Simulation summary

According to EAM (force field), CoAg4Cu3 [No. 156] (+0.75% biaxial strain in the (10-10) plane) has an atomic volume of 15 Å³/atom.
At the r2SCAN level, Pb5S2Se2Te [No. 12] (remark: doubtful) shows a directionally averaged hole effective mass (harmonic mean) of 0.149 m_e.
At the sX-LDA level, Ga4PAsSb2 [No. 38] (at 1 GPa) shows a calculated band gap E_g of 0.4 eV.
At the PET-OMat-S (machine-learned potential) level, Ir2Ga5 [C2/c] shows a shear modulus (VRH average) of 44.71 GPa, a Hill Young's modulus E_H of 117.1 GPa, a Voigt-Reuss-Hill Poisson ratio ν_VRH of 0.310, a longitudinal wave velocity of the polycrystalline aggregate of 3.955 km s⁻¹, a polycrystalline shear wave velocity of 2.075 km s⁻¹ and a θ_D from the mean sound velocity of 270.1 K.